Ru3(CO)10(NO)2(s) (crystalline molecular solid, P21/c symmetry, primitive-cell Z = 4) was studied in rev-vdW-DF2 (remark: the crystal wasn't fully relaxed), where its shortest intermolecular O···O distance equals 2.90 Å and its minimum intermolecular Ru–O distance equals 3.63 Å.